Formula & System & Theory & Remark & Result \\
\hline
interstitial F at the (113) twin boundary in C54 TiSi2 & one solute atom per 0.72 nm², with a the shortest axis and c the longest & RPBE & not checked against measurements; the fracture surfaces are metastable & Rice-Wang embrittlement energy per solute atom, signed negative for embrittlers and positive for cohesion enhancers, solute at its lowest-energy site on either fracture surface -3.05 eV \\
interstitial N at the metastable form of the coincidence interface of Si-terminated NiSi2(111) with N-terminated TiN(111) & Γ = 1/0.88 atoms/nm², 7:12 interface supercell, twisted by 10.9°, TiN lattice strained -2.8% and -2.8% & RPBE & the same calculation in r2SCAN missed its lab check; an idealized interface, with no sites tried inside the TiN; the clean interface may be only metastable; the conductor would break within itself first; the fracture surfaces are metastable & solute-induced change in the work of separation per solute atom in the Rice-Wang model, solute on the TiN side after fracture (negative = embrittling) -0.13 eV \\
Ru at the Σ3 (111)[1-10] symmetric tilt grain boundary in fcc Rh & one solute atom per 0.75 nm² & GGA-PBEsol & only its sign in r2SCAN was checked against measurements & Rice-Wang embrittlement energy per solute atom, signed negative for embrittlers and positive for cohesion enhancers, solute at its lowest-energy site on either fracture surface -0.07 eV \\
chlorine impurity at the CSL Σ3 (112)[1$\bar{1}$0] symmetric tilt boundary in face-centred cubic copper & one impurity atom per 0.63 nm² & GGA-PBEsol & only its sign in r2SCAN was checked against measurements & free-surface minus interface segregation energy per solute atom (Rice-Wang, negative = embrittling), with the solute at its as-cleaved surface site -2.76 eV \\
sulfur on Ru sites in the RuAl(110) / Si-terminated 3C-SiC(111) coincidence interface & Γ = 1/1.64 atoms/nm², 13:20 interface supercell, twisted by 16.1°, SiC lattice strained 0.8% and -1.3% & RPBE & the same calculation in r2SCAN missed its lab check; an idealized interface, with no sites tried inside the SiC & solute-induced change in the work of separation per solute atom in the Rice-Wang model, solute on the RuAl side after fracture (negative = embrittling) -1.39 eV \\
manganese at the coincidence-lattice interface of iridium (111) with the (0001) face of β-phase Si$_{3}$N$_{4}$ & Γ = 1/1.60 atoms/nm², 25:3 interface supercell, twisted by 30°, Si$_{3}$N$_{4}$ lattice strained 3.2% and 3.2% & RPBE & the same calculation in r2SCAN missed its lab check; an idealized interface, with no sites tried inside the Si3N4; includes a transfer of charge that parted faces wouldn't have & solute-induced change in the work of separation per solute atom in the Rice-Wang model, solute on the Si$_{3}$N$_{4}$ side after fracture (negative = embrittling) 0.93 eV \\
Cl at the coincidence interface of Cu(111) with N-terminated wurtzite AlN(000-1) & one solute atom per 0.72 nm², matched at 13:9 surface cells, rotated by 13.9°, AlN strained by -2.2% and -2.2% & RPBE & the same calculation in r2SCAN missed its lab check; an idealized interface, with no sites tried inside the AlN; the fracture surfaces are metastable; the conductor would break within itself first & Rice-Wang change in work of separation per solute atom, solute on the Cu fracture surface (negative if embrittling) -2.57 eV \\
F at the Ir/TaN coincidence phase boundary, (111) plane of Ir against the Ta-terminated (0001) plane of WC-type TaN & Γ = 1/1.02 atoms/nm², 16:13 interface supercell, twisted by 13.9°, TaN lattice strained 2.7% and 2.7% & r²SCAN & this method missed its lab check; an idealized interface, with no sites tried inside the TaN; the host has moments that may be an artifact; the conductor would break within itself first & Rice-Wang change in work of separation per solute atom, solute on the Ir fracture surface (negative if embrittling) -0.10 eV; solute-induced change in work of separation, with the solute on the Ir side after fracture -0.02 J/m^2 \\
substitutional P on Mo sites at the MoSi$_{2}$(110)/TaN(0001) interface (tetragonal MoSi$_{2}$, Ta-terminated WC-type TaN) & Γ = 1/0.71 atoms/nm², 4:9 interface supercell, twisted by 0.1°, TaN lattice strained 2.8% and 2.5% & GGA-PBEsol & the same calculation in r2SCAN missed its lab check; an idealized interface, with no sites tried inside the TaN; the conductor would break within itself first & solute-induced change in the work of separation per solute atom in the Rice-Wang model, solute on the MoSi$_{2}$ side after fracture (negative = embrittling) -0.58 eV \\
Cu substituting for Al at the Σ3 (112)[1$\bar{1}$0] symmetric tilt grain boundary in L1_2 Al$_{3}$Sc & one impurity atom per 1.64 nm² & GGA-PBEsol & not checked against measurements; the cut leaves faces that lie above the crystal's plain ones & Rice-Wang embrittlement energy per solute atom, signed negative for embrittlers and positive for cohesion enhancers, solute at its lowest-energy site on either fracture surface -0.18 eV \\
Mn at the coincidence interface of Cu(111) with Ta-terminated WC-type TaN(0001) & one solute atom per 0.66 nm², matched at 4:3 surface cells, rotated by 30°, TaN strained by -0.6% and -0.6% & RPBE & the same calculation in r2SCAN missed its lab check; an idealized interface, with no sites tried inside the TaN; the conductor would break within itself first & solute-induced change in the work of separation per solute atom in the Rice-Wang model, solute on the TaN side after fracture (negative = embrittling) 0.00 eV \\
Mo at the coincidence-site interface formed by Ru(0001) and 3C-SiC(111) with Si termination & Γ = 1/0.76 atoms/nm², 4:3 interface supercell, twisted by 30°, SiC lattice strained 1.4% and 1.4% & r²SCAN & this method missed its lab check; an idealized interface, with no sites tried inside the SiC & Rice-Wang change in work of separation per solute atom, solute on the Ru fracture surface (negative if embrittling) 0.09 eV; solute-induced change in work of separation, with the solute on the Ru side after fracture 0.02 J/m^2 \\